Computed values

Formula, System, Theory, Remark, +4/+3 transition level above the VBM of bixbyite In2O3 [eV], +3/+2 transition level above the VBM of bixbyite In2O3 [eV]
an O vacancy with 2 N in place of 2 O beside it near the interface of amorphous Al2O3 on bixbyite In2O3(001), 0.0 Å into the bixbyite In2O3 from interface 1, r²SCAN, one site in one model; one charge is only metastable; includes a wider rearrangement of the stack; the same calculation in HSE06 missed its lab check, 1.94, 2.26